Computed values

ωB97M-V//r2SCAN+rVV10 gives BCl3 adsorbed on amorphous SiO2 with 2.1 OSiMe3 and 2.1 OH per nm² (coverage 0.69 per nm², intact) (remark: not checked against measurements; distant slab atoms move, so it may depend on the cell's size; one small patch, and a learned potential made the glass; the surface is metastable, as it has a lower form; at best metastable, as a reacted form is lower in r2SCAN+rVV10) an adsorption energy, defined as E(adsorbate/surface) − E(surface) − E(free adsorbate) of -0.84 eV.
RPA@PBEsol//r2SCAN+rVV10 predicts that TiCl4 on the fluorinated (001) surface of monoclinic HfO2 carrying 7.6 bridging F atoms per nm² (molecular adsorption, coverage 0.95 nm⁻²) (remark: not checked against measurements; one of several forms of this termination; the surface is metastable, as it has a lower form) has an adsorption energy, defined as E(adsorbate/surface) − E(surface) − E(free adsorbate) of -1.88 eV.
ωB97M-V//r2SCAN+rVV10 predicts that BuSH adsorbed on diamond(100)-(2×1), with one H on each dimer atom (molecular adsorption, coverage 0.99 nm⁻²) (remark: not checked against measurements) has an adsorption energy, defined as E(adsorbate/surface) − E(surface) − E(free adsorbate) of -0.56 eV.
HSE06-D3//r2SCAN+rVV10 gives hexafluorobutadiene adsorbed on bare α-Al2O3(0001) (molecular adsorption, coverage 0.73 nm⁻²) (remark: not checked against measurements) an adsorption energy, defined as E(adsorbate/surface) − E(surface) − E(free adsorbate) of -1.26 eV.
ωB97M-V//r2SCAN+rVV10 predicts that SiH2 on Si(100)(2×1) with a single OH and a single H on each dimer, the OH groups aligned on one side of the row (molecular adsorption, coverage 0.85 nm⁻²) (remark: not checked against measurements; at best metastable, as a reacted form is lower in r2SCAN+rVV10) has an adsorption energy, defined as E(adsorbate/surface) − E(surface) − E(free adsorbate) of -1.38 eV.
r2SCAN+rVV10 predicts that Al(NMe2)3 adsorbed on Ru(0001), with a quarter layer of O in hcp hollows (2×2) (molecular adsorption, coverage 0.99 nm⁻²) (remark: not checked against measurements; counts from the monomer, though the vapour can be largely dimers) has an adsorption energy, defined as E(adsorbate/surface) − E(surface) − E(free adsorbate) of -3.31 eV.
r2SCAN+rVV10 gives BCl3 adsorbed on bare bixbyite Y2O3(111) (coverage 0.52 per nm², intact) (remark: not checked against measurements; at best metastable, as a reacted form is lower in r2SCAN+rVV10) an adsorption energy, defined as E(adsorbate/surface) − E(surface) − E(free adsorbate) of -3.46 eV.
RPBE//rev-vdW-DF2 gives HCHO adsorbed on Mo(110) (remark: the same calculation in rev-vdW-DF2 missed its lab check) an energy of adsorption (negative = exothermic) of -1.57 eV and a reaction energy to form it from the gases CH4, H2O and H2 of 0.80 eV.